| formula | case | method | remark | result |
|---|---|---|---|---|
| hydroxylated α-Al2O3(0001) surface (15.3 bridging OH nm⁻²) | reaction O-AlMe2* + O3 → O-AlMe(CH2-OOOH)* (oxidant's insertion; following O-H* + AlMe3 → O-AlMe2* + CH4; the grafted Al is bonded to one O and one OH of the surface), A = 1.37 nm² per surface cell | r²SCAN+rVV10 | not checked against measurements | E(product, best site found) − E(separated reactants) -2.61 eV |
| dissociation of adsorbed HN(CH3)2 into adsorbed CH3NHCH2 and H on Ru(0001) | - | rev-vdW-DF2 | not checked against measurements | ΔE of reaction with adsorbates at infinite separation -0.34 eV |
| amorphous SiO2 surface with an OH density of 4.1 nm⁻² | reaction [C5H13O2Si]* + Ru(PhEt)(Et-chd) → [C5H13O2Si]Ru(PhEt)* + Et-chd (Ru(PhEt)(Et-chd) = (1-ethyl-1,4-cyclohexadiene)(ethylbenzene)ruthenium) at a full inhibitor layer of trimethoxy(propyl)silane (bound by Si(nPr)(OMe)3 + H* → SiC5H13O2* + CH4O; 2.8 per nm²), less one molecule per cell,, A = 1.45 nm² per cell | HSE06-D3(BJ)//r²SCAN+rVV10 | not checked against measurements; one patch of a glass that a learned potential made; the separated products may be too high; the slab has a lower form | overall reaction energy, separated reactants to separated products 2.31 eV |
| the reaction Ti(N(CH3)2)2CpN* → Ti(N(CH3)2)CpN* + N(CH3)2* on N/Ti-terminated TiN(100) | - | optB88-vdW//rev-vdW-DF2 | this method puts whole depositions too far uphill | ΔE of reaction with adsorbates at infinite separation -0.51 eV |
| dissociation of Ta(CH3)2Cl2* into Ta(CH3)2Cl* and Cl* on N-terminated ε-TaN(10-11) | - | RPBE//rev-vdW-DF2 | this method puts whole depositions too far uphill | ΔE of reaction with adsorbates at infinite separation -0.95 eV |
| dissociation of adsorbed SiF3CH3 into adsorbed SiF2CH3 and F on Ir(111) | - | rev-vdW-DF2 | not checked against measurements | ΔE of reaction with adsorbates at infinite separation 0.68 eV |
| reaction Ir(Me-amd)(CO)* → Ir(Me-amd)* + CO* on Si-terminated IrSi(011) (axes b < a < c) | Me-amd: N,N'-dimethylacetamidinate | optB88-vdW//rev-vdW-DF2 | this method puts whole depositions too far uphill | ΔE of reaction with adsorbates at infinite separation 0.58 eV |
| dissociation of adsorbed Ni(CO) into Ni* and CO* on Ni/Si-terminated NiSi(111) | - | RPBE//rev-vdW-DF2 | this method puts whole depositions too far uphill | ΔE of reaction with adsorbates at infinite separation 0.84 eV |
| surface reaction SiO(ads) → O(ads) + Si(ads) on W(110) | - | r²SCAN+rVV10//rev-vdW-DF2 | not checked against measurements | ΔE of reaction with adsorbates at infinite separation -1.26 eV |
| amorphous HfO2 surface with an OH density of 6.7 nm⁻² | reaction [C6H6N]* + HfI4 → I* + [C6H6N]HfI3 at a full inhibitor layer of aniline (bound by aniline + OH* → C6H6N* + H2O; 4.2 per nm²), less one molecule per cell,, A = 1.19 nm² per cell | r²SCAN+rVV10 | not checked against measurements; in the adsorbed product the ligand only bridges to the surface; one patch of a glass that a learned potential made | ΔE_r for forming the adsorbed products from the non-interacting reactants -0.05 eV |
| amorphous MoO3 with 4.1 × 10¹⁴ OH/cm² (model of Mo native oxide) | reaction MoCl5 → MoCl4* + Cl* at a full inhibitor layer of 3-hexyne (bound by hexyne + H* → C6H11*; 2.7 per nm²), less one molecule per cell,, A = 1.46 nm² per cell | HSE06-D3(BJ)//r²SCAN+rVV10 | not checked against measurements; a product has no bond to the surface, and might desorb; its electronic state is in doubt; one patch of a glass that a learned potential made | ΔE_r for forming the adsorbed products from the non-interacting reactants -1.41 eV |
| the reaction SiHBr* → SiH* + Br* on Mo(321) | - | rev-vdW-DF2 | not checked against measurements | ΔE of reaction with adsorbates at infinite separation -1.20 eV |
| hydroxylated monoclinic ZrO2(-111), with 4.5 bridging OH per nm² | reaction O-H* + Hf(NMe2)4 → O-Hf(NMe2)3* + HNMe2 (Hf(NMe2)4 = tetrakis(dimethylamido)hafnium) at a full inhibitor layer of butanal (bound by butanal + H* → C4H9O*; 3.0 per nm²), 1.33 nm² cell | rev-vdW-DF2//r²SCAN+rVV10 | not checked against measurements | ΔE_r for forming the adsorbed products from the non-interacting reactants -0.69 eV |
| surface reaction CH3NCH_ads → CH3NC_ads + H_ads on RhAl(110), Al/Rh termination | - | r²SCAN+rVV10//rev-vdW-DF2 | not checked against measurements | ΔE of reaction with adsorbates at infinite separation 0.00 eV |
| splitting of chemisorbed SiClI into adsorbed SiCl and an iodine adatom on Si-terminated Mo3Si(110) | - | r²SCAN+rVV10//rev-vdW-DF2 | not checked against measurements | ΔE of reaction with adsorbates at infinite separation -0.19 eV |
| reaction Hf(N(CH3)2)N* → Hf(N(CH3)2)* + N* on Hf/N-terminated HfN(100) | - | r²SCAN+rVV10//rev-vdW-DF2 | this method puts whole depositions too far uphill; the program warned about an electronic state | ΔE of reaction with adsorbates at infinite separation 2.71 eV |
| splitting of chemisorbed SiCl4 into adsorbed SiCl3 and a chlorine adatom on Si-terminated MoSi2(112) with the tetragonal structure | - | RPBE//rev-vdW-DF2 | not checked against measurements | ΔE of reaction with adsorbates at infinite separation -1.36 eV |
| reaction Pt(Cp)* → Pt(cyclo[CCHCHCHCH])* + H* on Si-terminated PtSi(011) (axes b < a < c) | - | r²SCAN+rVV10//rev-vdW-DF2 | this method puts whole depositions too far uphill | ΔE of reaction with adsorbates at infinite separation -0.39 eV |
| Cu (111), bare | reaction HfI4 → HfI3* + I* at a full inhibitor layer of butanethiol (bound by BuSH → C4H9S* + ½ H2; 6.1 per nm²), less one molecule per cell,, A = 1.48 nm² per cell | optB88-vdW//r²SCAN+rVV10 | not checked against measurements; includes a rearrangement of the surface; the inhibitors move aside, over an unknown barrier | ΔE_r for forming the adsorbed products from the non-interacting reactants 0.10 eV |
| Co (0001), bare | reaction MoO2Cl2 → MoOCl2* + O* at a full inhibitor layer of aniline (bound by aniline → C6H6N* + ½ H2; 2.0 per nm²), less one molecule per cell,, A = 1.47 nm² per cell | optB88-vdW//r²SCAN+rVV10 | not checked against measurements; the inhibitors move aside, over an unknown barrier | ΔE_r for forming the adsorbed products from the non-interacting reactants -2.10 eV |
| decomposition of surface-bound C2H6 to 2 surface-bound CH3 fragments on aluminum/scandium-terminated Al3Sc(111) | - | optB88-vdW//rev-vdW-DF2 | not checked against measurements | ΔE of reaction with adsorbates at infinite separation 0.15 eV |
| Si(001)-(2×1):H at an in-plane strain of −1.5% | reaction H* + H* → H2(g) (recombinative desorption) at neighbouring atoms of two dimers in one row (Si-H and Si-H), A = 2.29 nm² per surface cell | HSE06-D3(BJ)//r²SCAN+rVV10 | not checked against measurements | energy change of reaction, final state = separated products 2.35 eV; E_rxn, adsorbed final state, no desorption 2.27 eV; desorption energy E_des (gaseous product) 0.08 eV |
| reaction AlF* + H* → Al* + HF* on Al-terminated γ-TiAl(110) | - | optB88-vdW//rev-vdW-DF2 | this method puts whole depositions too far uphill | ΔE of reaction with adsorbates at infinite separation 2.65 eV |
| dissociation of adsorbed AlCl2 into adsorbed AlCl and Cl on Rh(111) | - | r²SCAN+rVV10//rev-vdW-DF2 | this method puts whole depositions too far uphill; the slab's lower magnetic state isn't used | ΔE of reaction with adsorbates at infinite separation -0.27 eV |
| a-Si2N2O with NH2, OH and NH surface densities of 1.7, 3.4 and 3.4 nm⁻² | reaction O-H* + HfCl4 → O-HfCl3* + HCl at a full inhibitor layer of (dimethylamino)trimethylsilane (bound by SiMe3(NMe2) + H* → SiC3H9* + C2H7N; 2.5 per nm²), less one molecule per cell,, A = 1.18 nm² per cell | rev-vdW-DF2//r²SCAN+rVV10 | not checked against measurements; its edge-sharing tetrahedra may be unusually reactive; one patch of a glass that a learned potential made; the slab has a lower form | ΔE_r for forming the adsorbed products from the non-interacting reactants -0.31 eV; overall reaction energy, separated reactants to separated products -0.19 eV |
| amorphous SiO2 network averaging 1/6 OH group per Si atom (model stoichiometry Si36O75H6) | reaction Si-OH + H2 → Si-H + H2O of one molecule with one Si-OH bond, lowest value found among bonds of this type | r²SCAN+rVV10 | this method missed its lab check on reaction energies; the glass is a bond-switching model | ΔE_rxn (vs. free molecule + empty glass, by-product removed to the gas phase, negative = favourable) 1.03 eV |
| surface step CH2* + O* → CH* + OH* on the (111) face of platinum | - | r²SCAN+rVV10//rev-vdW-DF2 | not checked against measurements | ΔE of reaction with adsorbates at infinite separation -0.62 eV |
| reaction Ni(Me-amd)* + H* → Ni* + HMe-amd* on Al/Ni-terminated NiAl(110) | HMe-amd: N,N'-dimethylacetamidine, Me-amd: N,N'-dimethylacetamidinate | rev-vdW-DF2 | this method puts whole depositions too far uphill | ΔE of reaction with adsorbates at infinite separation 0.57 eV |
| bare TiSi2 (C54) (001) | reaction Ru(tmm)(CO)3 → Ru(tmm)(CO)2* + CO* (Ru(tmm)(CO)3 = tricarbonyl(trimethylenemethane)ruthenium) at a full inhibitor layer of acetylacetone (enol) (bound by Hacac → C5H7O2* + H*; 2.6 per nm²), A = 1.57 nm² per cell | r²SCAN+rVV10 | not checked against measurements; other bonds change too; the inhibitors move aside, over an unknown barrier; the slab has a lower form | ΔE_r for forming the adsorbed products from the non-interacting reactants 1.27 eV |
| reaction Mo((CH3)3CN)2(N(CH3)2)2* → Mo((CH3)3CN)2(N(CH3)2)* + N(CH3)2* on Mo/N-terminated β-Mo2N(001) | - | RPBE//rev-vdW-DF2 | this method puts whole depositions too far uphill; the program warned about an electronic state | ΔE of reaction with adsorbates at infinite separation -0.64 eV |
| dissociation of adsorbed SiCl2CH3 into adsorbed SiClCH3 and Cl on Ni(111) | - | rev-vdW-DF2 | not checked against measurements | ΔE of reaction with adsorbates at infinite separation -0.56 eV |
| splitting of chemisorbed CHOH into adsorbed COH and a hydrogen adatom on Al-terminated Al3Ti(110) | - | RPBE//rev-vdW-DF2 | not checked against measurements | ΔE of reaction with adsorbates at infinite separation 0.19 eV |